Computed values

When a surface Rh atom (bonded to 9 Rh, and to C and Al of the adsorbate; 0.2 Å above the adsorbate-free surface's top heavy atom) beside intact adsorbed AlMe2Cl on pristine rhodium (111) substrate (adsorbed at an areal density of 1.01/nm²) is calculated with RPBE ΔSCF on r2SCAN+rVV10 geometries (remark: its lab check passed, but had no case like this; partly dissociated, with a bond stretched by over 18%; at best metastable, as a reacted form is lower), the Rh 3d5/2 core-level binding energy relative to EF (calibrated against one experimental peak) is 307.17 eV and the Rh 3d5/2 binding energy shift relative to the substrate peak is -0.05 eV. When SiH3(NEt2) adsorbed on bare cubic TaN(100), distorted (molecular adsorption, coverage 0.65 nm⁻²) is calculated with vdW-DF2 (remark: the thin slab distorts; the surface is metastable, as it has a lower form; at best metastable, as a reacted form is lower in r2SCAN+rVV10), the shortest Si_ads–N_surf bond distance is 1.76 Å.